Simulation summary

formula; space group; system; functional; remark; result
TiOBr; Pmmn, no. 59; nanosheet, 2 layers thick; DFT-LDA; -; electronic density of states near the Fermi level (within about 0.2 eV) 0.515 states/eV per atom
TiPtSiGe; Pmc21; -; r²SCAN; -; electronic density of states near the Fermi level (within about 0.2 eV) 0.558 states/eV per atom
Si2SnGe (110); P4/mmm, no. 123; 5.4 Å thick layer; GGA-PBE; doubtful; electronic density of states near the Fermi level (within about 0.2 eV) 0.373 states/eV per atom
CuCrSe2; R3m, no. 160; -; GGA-PBEsol; -; "electronic density of states near the Fermi level (within about 0.2 eV) 0.174 states/eV per atom; ⟨vF⟩ 1.901 10⁵ m/s; spin polarisation near the Fermi level 84.12 %; maximum local spin moment 2.927 Bohr magnetons"
CoPtGeSi (001); P21, no. 4; 5.5 Å thick layer; revPBE; -; electronic density of states near the Fermi level (within about 0.2 eV) 0.571 states/eV per atom
CdI2-type PdTe2 (11-20); -; 10.1 Å thick layer; GGA-PBEsol; -; electronic density of states near the Fermi level (within about 0.2 eV) 0.448 states/eV per atom
B2 CoFe (110); Pm-3m, no. 221; 8.0 Å thick layer; GGA-PBEsol; -; "electronic density of states near the Fermi level (within about 0.2 eV) 0.665 states/eV per atom; spin polarisation near the Fermi level -58.78 %; maximum local spin moment 2.839 Bohr magnetons"
TaMoN; P4/nmm; -; r²SCAN; -; electronic density of states near the Fermi level (within about 0.2 eV) 0.265 states/eV per atom
RuIr; P-3m1, no. 164; -; GGA-PBEsol; -; electronic density of states near the Fermi level (within about 0.2 eV) 0.846 states/eV per atom
HfTiS2Se2; Pm, no. 6; -; PBE+D3(BJ); doubtful; electronic density of states near the Fermi level (within about 0.2 eV) 0.126 states/eV per atom
W2Mo5; -; thin (001)-oriented layer, approximately 10 Å thick, {411} in cubic notation; GGA-PBE; -; electronic density of states near the Fermi level (within about 0.2 eV) 0.877 states/eV per atom
TaNbGa6; Cmme; (110) surface, 9.2 Å film; GGA-PBE; -; electronic density of states near the Fermi level (within about 0.2 eV) 0.607 states/eV per atom
TaSSe; R3m, no. 160; -; DFT-LDA; -; "electronic density of states near the Fermi level (within about 0.2 eV) 0.752 states/eV per atom; ⟨vF⟩ 2.786 10⁵ m/s"
Hf2TiC3; P-3m1; (10-10) surface, 5.5 Å film; GGA-PBE; -; electronic density of states near the Fermi level (within about 0.2 eV) 0.499 states/eV per atom
hexagonal WC (11-20); -; 8.8 Å thick layer; GGA-PBE; -; electronic density of states near the Fermi level (within about 0.2 eV) 0.392 states/eV per atom
L12 TaCo3 (111); -; 6.2 Å thick layer; GGA-PBE; -; electronic density of states near the Fermi level (within about 0.2 eV) 1.700 states/eV per atom
BaHfCCl; R3m, no. 160; -; GGA-PBE; -; "electronic density of states near the Fermi level (within about 0.2 eV) 0.368 states/eV per atom; ⟨vF⟩ 4.893 10⁵ m/s"
RhCo; P-6m2; (11-20) surface, 7.8 Å film; GGA-PBE; -; "electronic density of states near the Fermi level (within about 0.2 eV) 1.399 states/eV per atom; spin polarisation near the Fermi level -28.74 %; maximum local spin moment 2.087 Bohr magnetons"
LaRhGe3; I4mm; (100) surface, 8.8 Å film; r²SCAN; -; electronic density of states near the Fermi level (within about 0.2 eV) 0.456 states/eV per atom
Ag; Fm-3m; (001) surface, 10.3 Å film; revPBE; -; electronic density of states near the Fermi level (within about 0.2 eV) 0.266 states/eV per atom
NbW (100); Cmmm, no. 65; 9.6 Å thick layer; GGA-PBEsol; -; electronic density of states near the Fermi level (within about 0.2 eV) 1.244 states/eV per atom
HfPtSe3Te; Pm, no. 6; nanosheet, 2 layers thick; rev-vdW-DF2; -; electronic density of states near the Fermi level (within about 0.2 eV) 0.272 states/eV per atom
Ru2PtNi (010); C2/m, no. 12; 8.1 Å thick layer; r²SCAN+rVV10; -; electronic density of states near the Fermi level (within about 0.2 eV) 1.591 states/eV per atom
HfTi2N3 (001); Immm, no. 71; 4.6 Å thick layer; GGA-PBE; -; electronic density of states near the Fermi level (within about 0.2 eV) 0.558 states/eV per atom
rock-salt ScN (110); -; 11.2 Å thick layer; DFT-LDA; doubtful; electronic density of states near the Fermi level (within about 0.2 eV) 0.071 states/eV per atom
ε-Ti2N; P42/mnm; (001) surface, 6.0 Å film; GGA-PBE; -; electronic density of states near the Fermi level (within about 0.2 eV) 1.013 states/eV per atom
MoNi4; I4/m, no. 87; -; GGA-PBEsol; -; electronic density of states near the Fermi level (within about 0.2 eV) 1.070 states/eV per atom
MoRu; P-6m2, no. 187; -; r²SCAN; -; "electronic density of states near the Fermi level (within about 0.2 eV) 0.862 states/eV per atom; ⟨vF⟩ 5.188 10⁵ m/s"
1T-FeI2; -; nanosheet, 3 layers thick; DFT-LDA; -; "electronic density of states near the Fermi level (within about 0.2 eV) 1.409 states/eV per atom; spin polarisation near the Fermi level -99.74 %; maximum local spin moment 3.415 Bohr magnetons"
Hf2CN (11-20); R-3m, no. 166; 6.4 Å thick layer; r²SCAN; -; electronic density of states near the Fermi level (within about 0.2 eV) 0.461 states/eV per atom
body-centered cubic Nb (001); -; 19.6 Å thick layer; DFT-LDA; -; electronic density of states near the Fermi level (within about 0.2 eV) 1.270 states/eV per atom
Li3Sb (111); Pm-3m, no. 221; 9.5 Å thick layer; DFT-LDA; -; electronic density of states near the Fermi level (within about 0.2 eV) 0.421 states/eV per atom